First-principles data

cobalt(II) chloride (CoCl₂), 2D slab by r²SCAN → electron affinity 5.35 eV
Tl2O, sheet, -1.5% biaxial strain in its plane by GGA-PBE → electron affinity 3.79 eV
CdCl2, sheet, -0.8% biaxial strain in its plane by GGA-PBE → electron affinity 4.18 eV
bismuth(III) sulfide (Bi₂S₃), 2D slab, both in-plane lattice constants changed by +1% by PBEsol+D3(BJ) → electron affinity 4.47 eV
molybdenum disulphide (MoS₂), 2D slab by r²SCAN → electron affinity 4.39 eV
As₆SSe₄Te₄, 2D slab by GGA-PBEsol (remark: doubtful) → electron affinity 4.43 eV
Al₂SeS, 2D slab, both in-plane lattice constants changed by +3% by revPBE → electron affinity 3.69 eV
zirconium nitride bromide (ZrNBr), 2D slab, both in-plane lattice constants changed by +2% by LDA → electron affinity 5.10 eV
MnPO₃, 2D slab by WC (remark: not the ground state) → electron affinity 5.40 eV
CdH₂O₂, 2D slab by HSE → electron affinity 1.72 eV
Hf₂Zr₃S₁₀, 2D slab by RPBE → electron affinity 5.12 eV
GeBiSbTe4, sheet, +3% uniaxial strain along a shortest lattice vector, other dimensions held by GGA-PBE → electron affinity 4.46 eV